SrIn in Cmcm / DFT (r2SCAN) / interband ε2 (0.5 eV): 12 / interband ε2 (0.75 eV): 14 / interband ε2 (1 eV): 19 / interband ε2 (1.25 eV): 20 / interband ε2 (1.5 eV): 24 / interband ε2 (2 eV): 15
Sc3AlO in Cmcm / DFT (r2SCAN) / interband ε2 (0.5 eV): 33 / interband ε2 (0.75 eV): 23 / interband ε2 (1 eV): 19 / interband ε2 (1.25 eV): 17 / interband ε2 (1.5 eV): 15 / interband ε2 (2 eV): 13
Ni5SnSb in P4/mmm / DFT (r2SCAN) / interband ε2 (3 eV): 8.1 / interband ε2 (5 eV): 7.8
TiMnGa in P63/mmc / DFT (r2SCAN) / interband ε2 (3 eV): 14 / interband ε2 (5 eV): 8.1